{"formula": "B1 calcium monoselenide", "experiment": "static permittivity 7.8", "xc": "PBEsol", "static relative permittivity": 12.0}
{"formula": "hafnium zirconate", "sg": "P2_1", "xc": "r2SCAN", "remark": "doubtful", "directionally averaged hole effective mass (harmonic mean) [m_0]": 2.597}